Computed values

When the F⁻ + Pb channel in DEA to gaseous PbF is calculated with CCSD(T)//ωB97X-D3(BJ) (remark: not checked against measurements; an atom's spin-orbit lowering may be too small), the thermodynamic threshold energy at 0 K is 0.77 eV.
When the gas-phase reaction Zn(OMe)2 → Zn(OMe) + OMe is calculated with r²SCAN-D4//PBE0-D3(BJ) (remark: not checked against measurements), the bond dissociation enthalpy, ΔH_298 is 318.6 kJ/mol.
When C2/m β-Ga₂O₃ with 4.17% Si-for-Ga substitution (1.6×10²¹ dopants per cm³) (periodic array of neutral dopants, site beside 4 O, at the undoped r2SCAN lattice, site symmetry m, no spin-orbit coupling) is calculated with HSE06 on r²SCAN geometries (remark: not checked against measurements), the Fermi energy measured from the bottom of the conduction band is 1.414 eV.
We ran r²SCAN ΔSCF on HSE06 geometries on a Si atom (bonded to 4 C at 1.80 to 1.87 Å; bonded to the added C; 3.5 Å into the 4H-SiC from the interface at the C face (000-1) of 4H-SiC) at interstitial C (charge +1; spin moment 1 μB; 5.3 Å into the 4H-SiC from the interface at the C face (000-1) of 4H-SiC) in a stack of SiO₂ on the polar planes of SiC (4H polytype) (remark: atoms' shifts narrowly missed their lab check; one small model of the interface; the mean of any spin-split line; the frozen core made Si's shifts 12% too large in test molecules) and found that its Si 2p chemical shift relative to the same atom in the absence of the defect is 0.34 eV.
When one Ni atom on free-standing monolayer 1H-WS2 with one S vacancy in the upper face is calculated with HSE06+rVV10 on r²SCAN+rVV10 geometries (remark: not checked against measurements), the penetration barrier from above, relative to the landing site is 5.04 eV and the penetration barrier from below, relative to the landing site is 3.60 eV.
When Cr(CO)₆ on unpassivated, bare Co(0001) (coverage 1.19 per nm², intact) is calculated with r²SCAN+rVV10, the shortest Cr-Co bond length between adsorbate and surface is 2.54 angstrom, the shortest C-Co bond length between adsorbate and surface is 1.87 angstrom, the shortest O-Co bond length between adsorbate and surface is 2.10 angstrom, the largest change in chromium-carbon bond length on adsorption is 0.283 angstrom and the largest change in carbon-oxygen bond length on adsorption is 0.087 angstrom.
We ran harmonic transition-state theory on r²SCAN+rVV10//rev-vdW-DF2 on the reaction SiH3SiH2* → SiH3* + SiH2* on Sc/Si-terminated ScSi(010) (axes c < a < b) (remark: the same calculation in rev-vdW-DF2 missed its lab check on barriers) and found that its log10 of the rate constant of the forward reaction in s⁻¹ at 200 °C is 5.7, its log10 of the rate constant of the forward reaction in s⁻¹ at 300 °C is 6.9 and its log10 of the rate constant of the forward reaction in s⁻¹ at 400 °C is 7.7.
When gaseous HfCl4(NH3) (name: amminetetrachlorohafnium) is calculated with binary-encounter-Bethe (BEB) theory on Hartree-Fock orbitals with an ωB97M-V threshold (remark: not checked against measurements; Hartree-Fock's electronic state may differ from DFT's), the total electron ionization cross section at 12 eV is 0.211 Å², the total electron ionization cross section at 15 eV is 2.14 Å², the total electron ionization cross section at 20 eV is 6.72 Å², the total electron ionization cross section at 30 eV is 12.8 Å², the total electron ionization cross section at 50 eV is 17.6 Å² and the total electron ionization cross section at 70 eV is 18.6 Å².
When gaseous SeH(tBu) is calculated with PBE0-D3(BJ), the permanent dipole moment is 1.67 D, the E(HOMO) is -6.39 eV, the calculated E_LUMO − E_HOMO is 6.03 eV, the ZPE is 339.4 kJ/mol, the S° at T = 298 K is 350 J/(mol K) and the wavenumber of the strongest IR-active mode in the harmonic approximation is 1188 cm-1.
We ran transition-state theory on optB88-vdW//r²SCAN+rVV10 on TiCl4 adsorbed on a full inhibitor layer of butanethiol (bound by BuSH → C4H9S* + ½ H2; 5.6 per nm²), less one molecule per cell, on clean TiN (100) facet (1.78 nm² cell) (remark: not checked against measurements; its electronic state is in doubt; the reference layer relaxed to a lower form; with estimated vibrations) and found that its Arrhenius parameter E_a of molecular desorption at 250 °C is 0.47 eV, its log10 k_des (k_des in s⁻¹) for desorption of the intact molecule at 150 °C is 10.6, its log10 k_des (k_des in s⁻¹) for desorption of the intact molecule at 250 °C is 11.7 and its log10 k_des (k_des in s⁻¹) for desorption of the intact molecule at 350 °C is 12.4.
When the splitting of surface-bound HCl into chlorine and hydrogen adatoms on the (111) face of rhodium precovered with 6.0 iodine atoms per square nanometer (1.01 nm² cell) is calculated with optB88-vdW//rev-vdW-DF2 (remark: the same calculation in rev-vdW-DF2 missed its lab check on clean surfaces' barriers; it binds differently on the clean surface; the clean surface's value is doubtful), the transition-state destabilization relative to the clean surface, both energies referenced to the gas (positive = less stable) is 0.07 eV.
When a vacancy of N next to interstitial H in Si2N2O (Cmc21) (charge -1, spin 1/2, about C1 symmetry, nucleus: Si with 1 O at 1.65 Å, 2 N at 1.75 to 1.77 Å and 1 Si at 2.52 Å, 3.11 Å from the atom with the most spin) is calculated with DD-PBE0 on HSE06 geometries (remark: this charge is never the stable one; the isotropic part lacks core polarization), the A_iso(²⁹Si) is -379 MHz and the axial component b of the ²⁹Si hyperfine tensor (A∥ = a + 2b) is -18.7 MHz.
We ran r²SCAN on vacancy-assisted W migration in Al2 Cu1 (I4/mcm, tetragonal) (on Al's site, paired with a vacancy of Al, rich limits set by the pure elements or spontaneous vacancies, ignoring other compounds) (remark: this method missed its lab check; diffusion in real samples may be far faster) and found that its Q with thermal equilibrium vacancies (Cu-rich limit) is 2.14 eV and its Q with thermal equilibrium vacancies (Al-rich limit) is 2.38 eV.
We ran r²SCAN on an O atom (bonded to 2 Ga and 1 Zn; 2.76 Å from the defect) at an O vacancy holding one H (charge +1; as H on metal; the missing O was bonded to 1 Ga and 2 Zn; nearest metals Ga at 1.6 Å, Zn at 2.0 Å, Zn at 2.1 Å, Zn at 3.4 Å and Ga at 3.6 Å) in amorphous InGaZnO4 of low density (5.24 g/cm³) (remark: not checked against measurements; a learned potential made the glass; without the cell's charged background, about 0.2 eV higher per unit of positive charge; with the core hole its sign may differ) and found that its initial-state contribution to the O 1s binding energy shift from the average over O atoms in the defect-free film is -0.29 eV and its initial-state O 1s core-level shift (CLS) from the same atom's binding energy in the pristine structure is 0.26 eV.
We ran rev-vdW-DF2 on Cu in place of one Si atom 3.8 Å below the Co/Si-terminated CoSi2(110) surface (remark: this method missed its lab check on pure metals) and found that its ΔE_sub (Cu from Cu(s), Si to Si(s)) is 1.38 eV.
When the reaction VOF₃(cr) = VOF₃(g) (layered structure, space group P21/c, 4 formula units per primitive cell) is calculated with rev-vdW-DF2 (remark: this method missed its lab check on differences between like compounds; the volume may be wrong, to judge by measurements), the Δ_subE_ZPE is -3.7 kJ/mol.
We ran ωB97M-V//ωB97X-D3(BJ) on the gas-phase dissociative ionization e⁻ + SiMe2(OMe)2 → SiMe2(OMe) + OCH3⁺ (rearranged) + 2 e⁻ (remark: not checked against measurements) and found that its thermodynamic threshold energy at 0 K is 12.40 eV.
When the gas-phase dissociative ionization e⁻ + InH(NMe2) → InH + NMe2⁺ + 2 e⁻ is calculated with r²SCAN-D4//ωB97X-D3(BJ) (remark: not checked against measurements; a ground state's spin is unsure; the ion is taken intact, though it has a lower isomer), the thermodynamic threshold energy at 0 K is 9.70 eV.
When perovskite-type BaTiO₃ with 1 Ti atom and 2 O atoms removed from a cell of 8 formula units (lowest arrangement found, stress-free, space group Cm) is calculated with r²SCAN+rVV10 (remark: not checked against measurements), the VBM O fraction is 0.91, the VBM Ti fraction is 0.08 and the proportion of the conduction band edge derived from titanium states is 0.95.
We ran r²SCAN on a Ga atom (neighbours O at 1.88, 1.89, 1.93 and 1.94 Å; H at 1.96 Å; nearest metal Ga at 2.93 Å; 1.96 Å from the defect) at an O vacancy holding two H (charge +1; as H2; the missing O was bonded to 3 Ga; nearest metals Ga at 2.2 Å, Ga at 2.2 Å, Ga at 2.5 Å, In at 3.5 Å and Ga at 3.7 Å) in a-In-Ga-O (cation ratio In:Ga = 1:5) (remark: a learned potential made the glass; it may ionize in a larger cell; this form is never the stable one in HSE06) and found that its site-projected s spin magnetisation (PAW sphere) is 0.047 electrons, its α minus β p-electron population in the atom's PAW sphere is 0.045 electrons and its spin-up minus spin-down d occupation in the atom's PAW sphere is 0.015 electrons.
We ran r²SCAN+rVV10 on a pseudomorphic Ag film on Ti(0001) (3 monolayers) (remark: the slab's magnetism may be an artefact) and found that its electron work function is 4.42 eV, its nearest-neighbour distance between first-layer atoms and substrate Ti atoms is 2.88 angstrom, its surface-layer spin moment per atom, magnitude, from Hirshfeld analysis is 0.00 μ_B and its d-band center (ε_d) of the topmost layer relative to E_F is -4.34 eV.
We ran rev-vdW-DF2 on H transfer from NH₃* to Me-amd* to form HMe-amd* and NH₂* on Ru(101̄1) (HMe-amd: N,N'-dimethylacetamidine, Me-amd: N,N'-dimethylacetamidinate) (remark: the barrier may be too low, as DFT didn't follow the whole path) and found that its length of the breaking N-H bond in the transition state is 1.35 angstrom, its d(N–H) at the transition state for the incipient bond is 1.25 angstrom, its imaginary frequency of the transition state (magnitude, rigid slab) is 1067 cm-1, its q_ads(TS), net Bader charge is -0.73 e and its E_ZPE(TS) − E_ZPE(IS) is -0.14 eV.
When the Ni adatom on Ni/Si-terminated δ-Ni2Si(001) (ideal cut, lowest-energy termination) is calculated with RPBE (remark: the same calculation in r2SCAN missed its lab check on pure metals' adatoms; this ideal face wouldn't be stable in equilibrium), the migration energy along [010] is 0.47 eV and the E_m⊥, migration barrier perpendicular to the [010] direction is 1.01 eV.
We ran transition-state theory on HSE06-D3(BJ)//r²SCAN+rVV10 on the reaction SiH2Cl2(g) → SiHCl2* + H* (dissociative adsorption) at two bonded surface atoms (bare Ge and bare Ge) on H-covered Si(110) surface, apart from the reacting sites (1.25 nm² cell) (remark: r2SCAN+rVV10 missed its lab check on barriers) and found that its log10 of the rate coefficient in s⁻¹ for crossing the barrier out of the adsorbed state at 800 °C is 8.4 and its log10 of the rate coefficient in s⁻¹ for crossing the barrier out of the adsorbed state at 1000 °C is 8.9.
We ran r²SCAN ΔSCF on r²SCAN+rVV10 geometries on a C atom (in C6H18HfN3; bonded to 3 H and N; one of 6 alike) of the adsorbed product of the step Hf(NMe2)4 → Hf(NMe2)3* + NMe2* on bare anatase TiO2(101) (coverage 0.86 per nm²) (remark: not checked against measurements; the product may have lower forms) and found that its C 1s CLS vs. the C site with one N and 3 H as bonded neighbours in gas-phase TDMAHf is -0.26 eV, its initial-state term of ΔE_B(C 1s), referenced to C coordinated to 3 H and N in the free Hf(NMe₂)₄ molecule is 1.04 eV and its final-state (FS) term of the C 1s CLS vs. C coordinated by 3 H and N in a free TDMAH molecule is -1.30 eV.
When Al1 Mg1 Si1 (Pnma, orthorhombic) (r2SCAN structure, axes b < a < c) is calculated with HSE06, the ballistic-limit conductance per cross-sectional area, current crossing the (001) plane is 0.568 ×10¹⁵ S/m², the ballistic-limit conductance per cross-sectional area, current crossing the (100) plane is 0.276 ×10¹⁵ S/m², the ballistic-limit conductance per cross-sectional area, current crossing the (010) plane is 0.650 ×10¹⁵ S/m², the ballistic-limit conductance per cross-sectional area, current crossing the (110) plane is 0.576 ×10¹⁵ S/m², the ballistic-limit conductance per cross-sectional area, current crossing the (101) plane is 0.412 ×10¹⁵ S/m² and the ballistic-limit conductance per cross-sectional area, current crossing the (011) plane is 0.617 ×10¹⁵ S/m².
When the reaction Si-H + H2 → Si-H + H2 of one molecule with one Si-H bond in amorphous SiN:H network in which H makes up 20% of the atoms (Si₄₄N₆₂H₂₆ cell) (at one 1.49 Å bond picked for a low transition state, with the attacked Si bonded to 1 H and 3 N, and the leaving H to 1 Si, before the molecule comes) is calculated with r²SCAN+rVV10 (remark: the glass is a bond-switching model), the net Bader charge of the silicon atom under attack is 3.00 e and the QTAIM charge of the leaving H atom is -0.69 e.
When gaseous SiF3(hfac) (name: trifluoro(hexafluoroacetylacetonato)silane) is calculated with ωB97M-V//ωB97X-D3(BJ) (remark: not checked against measurements), the first vertical ionization energy is 11.11 eV, the adiabatic ionization potential with rearrangement of the cation is 10.45 eV, the VEA is 1.57 eV, the EA_adiab is 2.80 eV and the first VDE of the corresponding monoanion is 3.41 eV.
We ran RPBE ΔSCF on r²SCAN+rVV10 geometries on an N atom (bonded to 2 C and Zr, and to Mo of the surface; one of 3 alike) of intact adsorbed ZrCp(NMe2)3 on Mo(110), with half a layer of O in threefold hollows (2×1) (coverage 0.89 per nm²) (remark: not checked against measurements; at best metastable, as a reacted form is lower) and found that its N 1s XPS chemical shift vs. N bonded to 2 C and Zr in gas-phase CpZr[N(CH3)2]3 (adsorbate-free surface work function added) is 0.03 eV.
We ran PBEsol on r²SCAN+rVV10 geometries on an M-phase (P21/c) Hf₀.₅Zr₀.₅O₂ (010) film with 6 layers of metal ions and vacuum on both sides (Hf and Zr in alternate planes, with 1 HF taken up on each face per 27 Å² cell) (remark: not checked against measurements) and found that its surface energy γ (mean of both faces, relative to the crystal and free HF at 0 K) is 0.31 J/m2, its total energy referenced to the bulk monoclinic (P21/c) crystal and isolated HF molecules at T = 0 K is 86.2 meV per cation and its average adsorption energy E_ads per HF molecule, referenced to the clean slab (negative if favourable) is -1.797 eV.
We ran HSE06 (partly with r²SCAN force constants) + T-matrix and Boltzmann transport on Cᵢ in Si (neutral, 1e20 defects/cm³) (remark: the same calculation in r2SCAN missed its lab check; rough, as its electronic state depends on the k-points; rough, as an atom is too loosely held to be harmonic) and found that its mean inverse phonon lifetime at 1 THz from defect-induced force-constant changes alone is 0.66 ns⁻¹, its mean inverse phonon lifetime at 1.5 THz from defect-induced force-constant changes alone is 4.6 ns⁻¹, its mean inverse phonon lifetime at 2 THz from defect-induced force-constant changes alone is 27 ns⁻¹, its mean inverse phonon lifetime at 3 THz from defect-induced force-constant changes alone is 240 ns⁻¹, its mean inverse phonon lifetime at 4 THz from defect-induced force-constant changes alone is 140 ns⁻¹ and its mean inverse phonon lifetime at 6 THz from defect-induced force-constant changes alone is 86 ns⁻¹.
When the gas-phase ion-pair formation e⁻ + Mo(NtBu)2H2 → Mo(NtBu)H2⁻ + NtBu⁺ (rearranged) + e⁻ is calculated with r²SCAN-D4//ωB97X-D3(BJ) (remark: not checked against measurements; the double hybrid and the other functionals disagree), the thermodynamic threshold energy at 0 K is 9.87 eV.